PBE predicts that a (0001)-oriented Pt2Sn3 surface (P63/mmc) (13.0-Å-thick slab) (remark: doubtful: it includes the strain energy of another functional's geometry) has a surface energy of 0.65 J/m².
r2SCAN gives Ge substituting for In in a sheet of InS (25% Ge) (remark: doubtful) a work function of 4.25 eV.
PBE gives neutral carbon at an interstitial site in Al5Ni2 (P63/mmc) (Al-rich limit, 28-atom supercell) a formation energy of 1.56 eV.
HSE06@PBE predicts that a 2D form of 1T-hafnium disulfide (P-3m1) (3L) has a calculated smallest direct gap of 2.984 eV.
MEAM (force field) predicts that Co6Pd (C2/m) has a lowest optical phonon at the zone centre (negative if imaginary) of 144.8 cm⁻¹.
LDA gives a manganese-for-hafnium substitution in rock-salt hafnium carbide (Fm-3m) (1-in-16 replacement) a density of states within about 0.4 eV of the Fermi level of 0.172 states/eV per atom, a spin polarisation near the Fermi level of -1.00 %, a net spin moment of the cell of 2.728 μB and a largest spin moment on one atom of 2.437 μB.
vdW-DF2 gives MoSe4W (Cm) a volume of 23.5 Å³ per atom.
r2SCAN gives B substituting for C (site 2 of 6) in SnSi5C6 (P3m1) (1 in 24) (remark: doubtful) a net spin moment of the cell of 0.250 μB and a largest spin moment on one atom of 0.043 μB.
vdW-DF-cx gives CuRu3 (Pm-3m) (remark: doubtful: it includes the strain energy of another functional's geometry) a formation energy of 0.40 eV per atom.
vdW-DF predicts that a neutral germanium monovacancy in chalcopyrite zinc germanium phosphide (vs. pure elements, 32 atoms/cell) (remark: doubtful: it includes the strain energy of another functional's geometry) has a formation energy of 3.48 eV.
LDA predicts that InGaS2 (P63mc) has a hole mass (harmonic mean over directions) of 0.266 m_e, a shear modulus (Hill average) of 20.61 GPa, a Young's modulus (Hill average) of 52.06 GPa, an elastic constant C11 of 99.87 GPa and an elastic constant C12 of 30.35 GPa.
HSE06@PBE predicts that Zn substituting for Cd (next to 1 S and 3 Se) in Cd2SSe (P3m1) (1 in 16) has a calculated widest gap near the Fermi level of 1.627 eV and a calculated gap between filled and empty levels of 1.627 eV.
PBE+D3 gives a 2D form of BiSbSeTe2 (R3m) (1L) (remark: doubtful: it includes the strain energy of another functional's geometry) a formation energy of -0.17 eV per atom.
PBE gives a niobium-for-hafnium substitution (site 2 of 2) in Hf4N5Ti (I4/mmm) (1-in-20 replacement) a density of states within about 0.4 eV of the Fermi level of 0.336 states/eV per atom.
HSE06 predicts that an arsenic-for-sulfur substitution (site 2 of 4) in HfS8Sn3 (P2/m) (6.25% As doping) (remark: doubtful: the moment doesn't fit the electron count, so bands are partly filled on this k-mesh) has a calculated gap between filled and empty levels of 0.000 eV, a net spin moment of the cell of 1.24 μB and a largest spin moment on one atom of 0.362 μB.
PBEsol predicts that a molybdenum-for-silicon substitution (site 2 of 5) in SiC (silicon carbide) (P3m1) (1-in-20 replacement) has a lattice constant a of 3.100 Å, a lattice constant c of 12.69 Å, a mean distance from the doped site to its 4 nearest neighbours of 2.006 Å and a change in volume per atom of 1.448 %.
PBE gives As4Ga2In4NP (C222) a volume of 24.5 Å³ per atom.
PBE predicts that ferroelectric lithium niobate (R3c) (remark: doubtful: the result may have an error that comes from the set-up or the analysis) has a mean electron effective mass of 1.12 electron masses.
PBE predicts that MgO4Zn3 (Pm-3m) has a density of 5.866 g/cm³, a mean distance to the nearest neighbour of 2.159 Å, a lattice constant a of 4.318 Å, a mean distance from Mg to its 6 nearest neighbours of 2.159 Å and a mean distance from Zn to its 6 nearest neighbours of 2.159 Å.
vdW-DF-C09 predicts that a (11-20)-oriented InY2 surface (P63/mmc) (5.3-Å-thick slab) has a calculated band gap of 0.00 eV.
HSE06 gives a substitutional silicon atom in a sheet of C (carbon) (1-in-32 replacement) (remark: doubtful) an electron affinity of 4.34 eV.
PBE gives Sb substituting for Ge in Si2CGe (P3m1) (1 in 9) a density of states within about 0.4 eV of the Fermi level of 0.252 states/eV per atom.
PBEsol gives the (111) face of Al (aluminum) (Fm-3m) (11.6-Å-thick slab) a surface energy of 0.98 J/m². Measurements on Al (Fm-3m) find a mean surface energy of 1.08 J/m² (at the melting point).
PBE+D3(BJ) predicts that a (11-20)-oriented CuPt-type AsGa2Sb surface (4.2-Å-thick slab) has a calculated smallest direct gap of 1.499 eV. In the lab, bulk GaAs0.5Sb0.5 (alloy, F-43m) shows a band gap of 0.81 eV.